Calculated properties

According to RPBE on r2SCAN geometries, silicon in place of an nickel atom in amorphous Ni₅₅W₄₅ (averaged over sites) (remark: the same calculation in r2SCAN missed its lab check; a learned potential made the glass; only 2 sites gave a value; sites were chosen for an easy hop of the host's atom) has a ΔEa vs Ni self-diffusion, vacancy hop (barrier difference − binding) of -0.01 eV.

According to RPBE on r2SCAN geometries, Pt on Ni's site in amorphous Ni55W45 (mean over sites) (remark: the same calculation in r2SCAN missed its lab check; a learned potential made the glass; only 1 site gave a value; sites were chosen for an easy hop of the host's atom) has a ΔEa vs Ni self-diffusion, vacancy hop (barrier difference − binding) of 0.17 eV.

At the r2SCAN meta-GGA level, titanium in place of an nickel atom in amorphous Ni₅₀Ta₅₀ (averaged over sites) (remark: this method missed its lab check; a learned potential made the glass; some hops end in hardly any well; only 1 site gave a value; sites were chosen for an easy hop of the host's atom) shows a ΔEa vs Ni self-diffusion, vacancy hop (barrier difference − binding) of 0.61 eV.